| crystal | symmetry | case | theory | remark | electron work function [eV] |
|---|---|---|---|---|---|
| rhombohedral BaPd₂Au | R3̄m | (101̄0) surface, 8.0-Å-thick slab | HSE06 hybrid DFT | - | 3.51 |
| tetragonal Zr₃Fe₂Ir | P4/mmm | (110) surface, 9.0-Å-thick slab | HISS | doubtful | 4.10 |
| In₆TeS₂Se₃ | - | Cl_Se (site 1 of 3) in a sheet, 11.1% Cl doping | BLYP+D3(BJ) | doubtful | 3.51 |
| YNi₂Cu₄ | - | film with its surfaces parallel to the (101) planes, ≈8-Å-thick layer, indices in the ordered crystal's lattice basis | GGA-PBEsol | - | 4.71 |
| MgScZr2 | P4mm | (110) surface, 6.7 Å film | MVS | - | 3.50 |
| Ti₅TaCo₆ | - | film with its surfaces parallel to the (010) planes, approx. thickness: 12 Å, orientation: {110} (parent cubic basis), substitution: Pt for outermost Co | r2SCAN meta-GGA | doubtful | 4.40 |
| Ti₄PtZn | - | film with its surfaces parallel to the (101) planes, approximately 9 Å thick, with Hf on the outermost Ti sites | HSE06 hybrid DFT | - | 3.07 |
| orthorhombic MoMn₂B₄ | Immm | (100) surface, 6.0-Å-thick slab | r2SCAN meta-GGA | - | 4.87 |
| orthorhombic Ti₂RuCoSi₂ | Pmn2₁ | (100) surface, 3.8-Å-thick slab | HSEsol | - | 4.08 |
| V2AlN | P63/mmc | (11-20) surface, 5.7 Å film | r²SCAN+D3(BJ) | - | 3.81 |
| MgSc₂Au₄In | - | film with its surfaces parallel to the (112̄0) planes, approx. thickness: 12 Å, orientation: {110} (parent cubic basis), substitution: Sn for outermost In | HSE06 hybrid DFT | - | 3.97 |
| trigonal BaSrZn₂SiSn | P3m1 | (112̄0) surface, 6.7-Å-thick slab | r2SCAN meta-GGA | - | 3.48 |
| orthorhombic CoGa₂ | Fddd | (010) surface, 4.3-Å-thick slab | optPBE-vdW | - | 4.62 |
| orthorhombic BaPtIn₂ | Cmcm | (110) surface, 8.4-Å-thick slab | HSE06 hybrid DFT | doubtful | 3.45 |
| GeTiTe₃ | - | 2D slab | vdW-DF2 | doubtful | 4.97 |
| tetragonal Ti₄MnBi₂ | I4/mcm | (100) surface, 10.4-Å-thick slab | r2SCAN meta-GGA | - | 4.32 |